| Compound | Space group | System | Theory | Remark | Result | observed |
|---|---|---|---|---|---|---|
| GeS | - | sheet, on the lattice of GeSe | HSE06 | - | electron affinity χ 3.30 eV | - |
| SnMgSiGeN₄ | Cm, monoclinic | - | LDA | doubtful | harmonic average of the effective mass of holes over crystal directions 0.622 m_0 | - |
| Cr₄CN₃ | Pm3̄m, cubic | - | SCAN | not the ground state | calculated electronic band gap 0.00 eV | - |
| HfVTi₂O₈ | Cmm2, orthorhombic | biaxial ε∥ = -0.5%, (100) plane | PET-OMat-S (machine-learned potential) | - | E_strain 0.896 meV atom⁻¹; mean in-plane stress σ∥ (positive = tensile) -2.649 GPa | - |
| Sb₂SSeTe | R3m, rhombohedral | biaxial ε∥ = -0.75%, (0001) plane | PBE+D3(BJ) | - | average volume per atom 26.6 A^3/atom | - |
| copper iron selenide | P3m1, trigonal | biaxial ε∥ = +1.5%, (0001) plane | PBEsol | - | magnetic moment per atom 0.95 Bohr magnetons per atom | - |
| MgLu₂O₄ | I4/mmm, tetragonal | 6 GPa | LDA | - | lattice parameter a 3.625 Å; unit cell dimension c 11.21 Å; mass density 9.886 g/cm3; average nearest-neighbor distance ⟨dNN⟩ 1.946 Å; shortest O–neighbor distance in the first coordination shell 1.812 Å; d_max from O to its first coordination shell 2.056 Å | - |
| InGa3As4 | Pm | - | PBE | - | average volume per atom 25.2 A^3/atom | - |
| bütschliite K₂CaC₂O₆ | - | uniaxial strain ∥ [11̄00]: +3% | GLLB-SC | doubtful | harmonic average of the effective mass of holes over crystal directions 3.132 m_0 | - |
| ordered Mg₀.₅Cd₀.₂₅Zn₀.₂₅O | Pm, monoclinic | - | PBE | - | harmonic average of the effective mass of holes over crystal directions 0.848 m_0; arithmetic mean of the Voigt and Reuss shear moduli 36.74 GPa; Hill Young's modulus EH 99.21 GPa; Voigt-Reuss-Hill Poisson ratio ν_VRH 0.350; speed of sound (longitudinal, polycrystalline) 5.939 km/s | - |
| CaZnO₂ | P6̄m2, hexagonal | - | MACE-MPA-0 (machine-learned potential) | without LO-TO splitting | maximum zone-center phonon frequency (no LO-TO splitting) 484 1/cm | - |
| InGaAlAs3 | Imm2 | - | PBE | - | calculated electronic band gap 0.22 eV | - |
| LaLuAl₂O₆ | P4/mmm, tetragonal | - | PBEsol | doubtful | harmonic average of the effective mass of holes over crystal directions 0.856 m_0 | - |
| GeSi4 | R-3m | - | PET-OMat-S (machine-learned potential) | - | average volume per atom 21.0 A^3/atom | - |
| PtPdSi2 | Pmn21 | - | r²SCAN | - | average volume per atom 14.9 A^3/atom | - |
| Ta₂W₂MoN₅ | P3m1, trigonal | biaxial ε∥ = +2.4%, (0001) plane | TPSS | doubtful: the k-mesh, or the interpolation on it, may be too coarse | N(E) within ~0.2 eV of EF 0.417 states/eV per atom | - |
| AgCu₅Sn₂ | Pmm2, orthorhombic | biaxial ε∥ = -0.8%, (001) plane | r²SCAN | - | N(E) within ~0.2 eV of EF 0.244 states/eV per atom; mean in-plane stress σ∥ (positive = tensile) -1.156 GPa | - |
| L12 Au3Ni | Pm-3m | at 4 GPa | PBEsol | - | lowest Γ-point phonon frequency excluding acoustic modes (imaginary reported as negative) 96.89 1/cm | - |
| RhCd | P6₃/mmc, hexagonal | - | PBEsol | - | average volume per atom 19.5 A^3/atom | - |
| ordered Mg₀.₅Cd₀.₅S₀.₂₅Se₀.₂₅Te₀.₅ | Pmm2, orthorhombic | - | PBEsol | - | electron effective mass m* 0.14 m_0 | - |
| ordered Ge₀.₅Sn₀.₅S₀.₅Se₀.₅ | R3m, rhombohedral | - | PBE | - | enthalpy of formation -0.32 eV atom⁻¹ | - |
| Ba₂SbNbTe₆ | P3̄m1, trigonal | 1 GPa | PET-OMAD-S+D3(BJ) (machine-learned potential) | - | average volume per atom 30.6 A^3/atom | - |
| HfSi₅C₆ | P3m1, trigonal | - | GFN1-xTB (tight binding) | - | compression modulus 176 GPa | - |
| ordered Cd₀.₅Zn₀.₅Mn₂O₄ | F222, orthorhombic | - | LDA+U | doubtful | harmonic average of the effective mass of holes over crystal directions 1.730 m_0 | - |
| YLuAl₂O₆ | I4̄2m, tetragonal | 5 GPa | PBE0@PBE | - | calculated minimum direct band gap 6.382 eV | - |
| lanthanum tantalate | Cmc2₁, orthorhombic | - | PBE0@PBE | - | calculated minimum direct band gap 6.053 eV | - |
| B2 FeCo | - | - | PBE | - | magnetic moment per atom 2.25 Bohr magnetons per atom | saturation moment per atom 2.5 μB (0 K) |
| Ga2NAs | Pm | - | LDA | - | N(E) within ~0.4 eV of EF 0.096 states/eV per atom | - |
| Pd₂CoNiO₄ | C2/m, monoclinic | - | r²SCAN | - | N(E) within ~0.2 eV of EF 0.354 states/eV per atom; spin polarization near the Fermi level 71.47 %; largest single-site spin moment (m_max) 1.095 Bohr magnetons | - |
| CaGa₅ | P6̄m2, hexagonal | - | LDA | - | N(E) within ~0.2 eV of EF 0.553 states/eV per atom | - |
| GaAl₂As₃ | P3m1, trigonal | - | GFN1-xTB (tight binding) | - | lowest Γ-point phonon frequency excluding acoustic modes (imaginary reported as negative) 43.22 1/cm | - |
| tetragonal tin monoxide | - | biaxial ε∥ = -3%, (001) plane | LDA | - | lowest Γ-point phonon frequency excluding acoustic modes (imaginary reported as negative) 123.8 1/cm | - |